Simulation summary

decomposition of surface-bound HCOOH to surface-bound COOH and H on Mo(321) with 5.4 coadsorbed I atoms per nm², slab cell with a surface area of 1.11 nm² | harmonic transition-state theory on RPBE//rev-vdW-DF2 (remark: the layer rearranges into a higher form than its reference, and a lower one may exist; any barrier to entering the layer is left out; no saddle, as the path falls straight to the products) | base-10 logarithm of the reaction probability per incident gas molecule at 300 °C, if not blocked by the layer -11.6
reaction Si2Cl6* → 2 SiCl3* on Ni/Si-terminated NiSi(111) precovered with 5.2 Cl per nm², slab cell with a surface area of 1.16 nm² | harmonic transition-state theory on RPBE//rev-vdW-DF2 (remark: the search may have missed a lower arrangement of the layer; only an estimate, as no saddle converged; may be too fast, as any rise to the separated fragments isn't counted) | base-10 logarithm of the reaction probability per incident gas molecule at 300 °C, if not blocked by the layer -42.9
O$_{2}$* → 2 O* on Ir(111) with 2.5 nm⁻² of preadsorbed Me-amd, 1.61 nm² cell, Me-amd: N,N'-dimethylacetamidinate | harmonic transition-state theory on rev-vdW-DF2 (remark: this method missed its lab check on clean surfaces' barriers; any barrier to entering the layer is left out) | base-10 logarithm of the reaction probability per incident gas molecule at 300 °C, if not blocked by the layer 0.0
reaction Cu(dmap)2* → Cu(dmap)* + dmap* on Al-terminated θ-CuAl2(001) precovered with 21.9 Cu per nm², 1.83 nm² cell, dmap: 1-dimethylamino-2-propoxide | harmonic transition-state theory on optB88-vdW//rev-vdW-DF2 (remark: the same calculation in rev-vdW-DF2 missed its lab check on clean surfaces' barriers; the layer has a lower arrangement that the search missed; the saddle has no imaginary mode on a rigid slab; the layer rearranges into a lower form than its reference; the layer is metastable; may be too fast, as any rise to the separated fragments isn't counted) | common logarithm of the reaction probability per molecule striking the surface from the gas at 300 °C 0.0
reaction Ru(CH2CHCHCH2)(PhEt)* → Ru(CH2CHCHCH2)* + PhEt* on Ru(0001) precovered with 5.0 O per nm², 1.59 nm² cell, PhEt: ethylbenzene | harmonic transition-state theory on rev-vdW-DF2 (remark: this method missed its lab check on clean surfaces' barriers; may be too fast, as any rise to the separated fragments isn't counted) | base-10 logarithm of the reaction probability per incident gas molecule at 300 °C, if not blocked by the layer 0.0
reaction ScCp2Cl* → ScCp2* + Cl* on Al/Sc-terminated Al3Sc(111) precovered with 10.3 H per nm², slab cell with a surface area of 2.03 nm² | harmonic transition-state theory on r²SCAN+rVV10//rev-vdW-DF2 (remark: the same calculation in rev-vdW-DF2 missed its lab check on clean surfaces' barriers; any barrier to entering the layer is left out; may be too fast, as any rise to the separated fragments isn't counted) | base-10 logarithm of the reaction probability per incident gas molecule at 300 °C, if not blocked by the layer -2.0
reaction Ni(Me-amd)2* → Ni(CH3NC(CH3)NCH2)(Me-amd)* + H* on Al/Ni-terminated NiAl(110) precovered with 21.9 Ni per nm², 1.64 nm² cell, Me-amd: N,N'-dimethylacetamidinate | harmonic transition-state theory on RPBE//rev-vdW-DF2 (remark: the program warned about an electronic state; may be too fast, as any rise to the separated fragments isn't counted) | common logarithm of the reaction probability per molecule striking the surface from the gas at 300 °C -4.5
NbSi$_{2}$(10$\bar{1}$2) surface reaction Nb(CH$_{3}$)$_{3}$Cl$_{2}$* → Nb(CH$_{3}$)$_{3}$Cl* + Cl* (Si-terminated slab, 13.7 at./nm² of preadsorbed Si), slab cell with a surface area of 1.53 nm² | harmonic transition-state theory on r²SCAN+rVV10//rev-vdW-DF2 (remark: the same calculation in rev-vdW-DF2 missed its lab check on clean surfaces' barriers; the layer has a lower arrangement that the search missed; the barrier may be too high, as the path starts above the reactants' lowest state; may be too fast, as any rise to the separated fragments isn't counted) | common logarithm of the reaction probability per molecule striking the surface from the gas at 300 °C -5.6
dissociation of adsorbed HCOOH into adsorbed HCOO and H on the Rh(211) surface precovered with 1.7 MeCp ligands per nm², slab cell with a surface area of 1.78 nm² | harmonic transition-state theory on r²SCAN+rVV10//rev-vdW-DF2 (remark: the same calculation in rev-vdW-DF2 missed its lab check on clean surfaces' barriers; the layer has a lower arrangement that the search missed; any barrier to entering the layer is left out; the slab's lower magnetic state isn't used) | base-10 logarithm of the reaction probability per incident gas molecule at 300 °C, if not blocked by the layer 0.0
reaction Ni(CH2CHCH2)2* → Ni(CH2CHCH2)* + CH2CHCH2* on Ni-terminated δ-Ni2Si(100) (axes b < a < c) precovered with 4.8 I per nm², slab cell with a surface area of 1.05 nm² | harmonic transition-state theory on r²SCAN+rVV10//rev-vdW-DF2 (remark: the same calculation in rev-vdW-DF2 missed its lab check on clean surfaces' barriers; the layer rearranges into a higher form than its reference, and a lower one may exist; may be too fast, as any rise to the separated fragments isn't counted) | base-10 logarithm of the reaction probability per incident gas molecule at 300 °C, if not blocked by the layer 0.0
SiH$_{4}$* dissociation into SiH$_{3}$* and H* on Si-terminated TaSi$_{2}$(10$\bar{1}$2) with 9.2 preadsorbed Cl atoms per nm², slab cell with a surface area of 1.53 nm² | harmonic transition-state theory on optB88-vdW//rev-vdW-DF2 (remark: the same calculation in rev-vdW-DF2 missed its lab check on clean surfaces' barriers; the layer has a lower arrangement that the search missed; the surface itself rearranges; the layer rearranges into a higher form than its reference, and a lower one may exist; may include a further rebuilding of the surface; the layer is metastable) | base-10 logarithm of the reaction probability per incident gas molecule at 300 °C, if not blocked by the layer -12.1
MoO$_{2}$Cl$_{2}$* dissociation into MoO$_{2}$Cl* and Cl* on Si-terminated Mo$_{3}$Si(110) with 17.7 preadsorbed Mo atoms per nm², slab cell with a surface area of 1.35 nm² | harmonic transition-state theory on rev-vdW-DF2 (remark: this method missed its lab check on clean surfaces' barriers; may be too fast, as any rise to the separated fragments isn't counted) | common logarithm of the reaction probability per molecule striking the surface from the gas at 300 °C 0.0